DFT results

K3Na(SO4)2 (P-3m1), holes | HSE06 + SOC (remark: The holes are so heavy that they may hop rather than move in bands, which the calculation assumes) | Seebeck coefficient at 300 K (doping 1e+18 per cm³): 814 μV/K | Seebeck coefficient at 300 K (doping 1e+19 per cm³): 615 μV/K | Seebeck coefficient at 300 K (doping 1e+20 per cm³): 416 μV/K | Seebeck coefficient at 300 K (doping 1e+21 per cm³): 216 μV/K
NaK3P2O6F2 (P-3m1), electrons | r2SCAN + SOC | Seebeck coefficient at 300 K (doping 1e+18 per cm³): -412 μV/K | Seebeck coefficient at 300 K (doping 1e+19 per cm³): -220 μV/K | Seebeck coefficient at 300 K (doping 1e+20 per cm³): -72 μV/K
Sr4SbAsO (I4mm), holes | r2SCAN + SOC | Seebeck coefficient at 300 K (doping 1e+18 per cm³): 475 μV/K | Seebeck coefficient at 300 K (doping 1e+19 per cm³): 279 μV/K | Seebeck coefficient at 300 K (doping 1e+20 per cm³): 106 μV/K | Seebeck coefficient at 300 K (doping 1e+21 per cm³): 32 μV/K
In2Bi2Se5 (P-3m1), holes | HSE06 + SOC | Seebeck coefficient at 300 K (doping 1e+18 per cm³): 10 μV/K | Seebeck coefficient at 300 K (doping 1e+19 per cm³): 10 μV/K | Seebeck coefficient at 300 K (doping 1e+20 per cm³): 13 μV/K | Seebeck coefficient at 300 K (doping 1e+21 per cm³): 17 μV/K
GaCd2AgTe4 (I-42m), electrons | HSE06 + SOC | Seebeck coefficient at 300 K (doping 1e+18 per cm³): -204 μV/K | Seebeck coefficient at 300 K (doping 1e+19 per cm³): -67 μV/K
Ga5O7(OH) (P63mc), holes | r2SCAN + SOC | Seebeck coefficient at 300 K (doping 1e+18 per cm³): 727 μV/K | Seebeck coefficient at 300 K (doping 1e+19 per cm³): 529 μV/K | Seebeck coefficient at 300 K (doping 1e+20 per cm³): 332 μV/K | Seebeck coefficient at 300 K (doping 1e+21 per cm³): 149 μV/K
SnSc2Te4 (C2/m), electrons | r2SCAN + SOC (remark: The undoped crystal's own electrons and holes change the coefficient by 10 μV/K or more up to 10¹⁹ per cm³ at 300 K, up to 10²⁰ at 600 K and up to 10²⁰ at 900 K, and the second set's often at heavier doping and lower temperature too. Those values hang on the gap, and on giving electrons and holes the same relaxation time. r2SCAN usually makes a gap too narrow. HSE06 gives these bands a gap of 0.27 eV) | Seebeck coefficient at 300 K (doping 1e+18 per cm³): -90 μV/K | Seebeck coefficient at 300 K (doping 1e+19 per cm³): -166 μV/K | Seebeck coefficient at 300 K (doping 1e+20 per cm³): -128 μV/K | Seebeck coefficient at 300 K (doping 1e+21 per cm³): -36 μV/K
Ag3SO4F (P-43m), electrons | r2SCAN + SOC | Seebeck coefficient at 300 K (doping 1e+18 per cm³): -386 μV/K | Seebeck coefficient at 300 K (doping 1e+19 per cm³): -197 μV/K | Seebeck coefficient at 300 K (doping 1e+20 per cm³): -60 μV/K
As2O5 (P212121), holes | r2SCAN + SOC (remark: The holes are so heavy that they may hop rather than move in bands, which the calculation assumes) | Seebeck coefficient at 300 K (doping 1e+18 per cm³): 749 μV/K | Seebeck coefficient at 300 K (doping 1e+19 per cm³): 551 μV/K | Seebeck coefficient at 300 K (doping 1e+20 per cm³): 353 μV/K | Seebeck coefficient at 300 K (doping 1e+21 per cm³): 159 μV/K
In2Te5 (I4/m), holes | r2SCAN + SOC (remark: The undoped crystal's own electrons and holes change the coefficient by 10 μV/K or more up to 10¹⁸ per cm³ at 900 K, and the second set's often at heavier doping and lower temperature too. Those values hang on the gap, and on giving electrons and holes the same relaxation time. r2SCAN usually makes a gap too narrow. HSE06 gives these bands a gap of 1.45 eV) | Seebeck coefficient at 300 K (doping 1e+18 per cm³): 598 μV/K | Seebeck coefficient at 300 K (doping 1e+19 per cm³): 401 μV/K | Seebeck coefficient at 300 K (doping 1e+20 per cm³): 212 μV/K | Seebeck coefficient at 300 K (doping 1e+21 per cm³): 57 μV/K
Ca5GeSe6 (C2/m), electrons | HSE06 + SOC | Seebeck coefficient at 300 K (doping 1e+18 per cm³): -492 μV/K | Seebeck coefficient at 300 K (doping 1e+19 per cm³): -296 μV/K | Seebeck coefficient at 300 K (doping 1e+20 per cm³): -122 μV/K | Seebeck coefficient at 300 K (doping 1e+21 per cm³): -27 μV/K
AlLiGe (F-43m), holes | r2SCAN + SOC (remark: The undoped crystal's own electrons and holes change the coefficient by 10 μV/K or more up to 10¹⁸ per cm³ at 300 K, up to 10¹⁹ at 600 K and up to 10²⁰ at 900 K, and the second set's often at heavier doping and lower temperature too. Those values hang on the gap, and on giving electrons and holes the same relaxation time. r2SCAN usually makes a gap too narrow. HSE06 gives these bands a gap of 0.35 eV) | Seebeck coefficient at 300 K (doping 1e+18 per cm³): 408 μV/K | Seebeck coefficient at 300 K (doping 1e+19 per cm³): 242 μV/K | Seebeck coefficient at 300 K (doping 1e+20 per cm³): 105 μV/K | Seebeck coefficient at 300 K (doping 1e+21 per cm³): 30 μV/K